{"compound": "OH-covered m-HfO2(-111) (terminal hydroxyls: 2.3 nm⁻², bridging hydroxyls: 2.3 nm⁻²)", "system": "reaction Ru(dmbd)(CO)3 → RuC9H10O3* (in which the surface's O-H bond parts; Ru(dmbd)(CO)3 = tricarbonyl(2,3-dimethylbutadiene)ruthenium), 1.31 nm² cell", "method": "optB88-vdW//r2SCAN+rVV10", "remark": "not checked against measurements", "ΔE, separated reactants → adsorbed products [eV]": -0.87}